Calculated properties

TiSiC2 (Pmc21)
functional: r2SCAN
heat of formation: -0.28 eV per atom

SnPt2MgSr (I-4m2)
functional: PBEsol
heat of formation: -0.79 eV per atom

BiAs3S6 (P21/m), two-dimensional crystal, 1 monolayer
functional: N12
remark: doubtful: it includes the strain energy of another functional's geometry
heat of formation: -0.11 eV per atom

In2AlGa2P4As (Cm)
functional: r2SCAN
heat of formation: -0.48 eV per atom